Calculated properties

Within DFT (PBEsol), hexagonal close-packed aluminum (biaxially strained by -2.4% in the (0001) plane) is found to have a minimum optical phonon frequency ω_min at the Γ point (imaginary modes negative) of 138.7 cm-1.
marcasite-type OsAs2 (biaxially strained by +0.5% in the (010) plane) was studied in MACE-MPA-0 (machine-learned potential), where its minimum optical phonon frequency ω_min at the Γ point (imaginary modes negative) equals 115.7 cm-1.